Calculated properties

Ac2NpN2Te2 (C2/m) by r2SCAN+rVV10 -> density of states effective mass for electrons 0.42 mₑ, Nc at 300 K 6.9e+18 cm^-3, energy separation to the next conduction band of the same spin 0.50 eV, effective mass of a hole (m*h) 0.77 mₑ, DOS effective mass m*_DOS (holes) 2.8 mₑ, effective density of states at the valence band edge at 300 K 1.2e+20 cm^-3
GaRb5Cl6 (C2/m) by r2SCAN+rVV10 -> density of states effective mass for electrons 1.3 mₑ, Nc at 300 K 3.8e+19 cm^-3, gap to the next-higher conduction band 0.32 eV, effective mass of a hole (m*h) 9.1 mₑ, DOS effective mass m*_DOS (holes) 11 mₑ, effective density of states at the valence band edge at 300 K 9.1e+20 cm^-3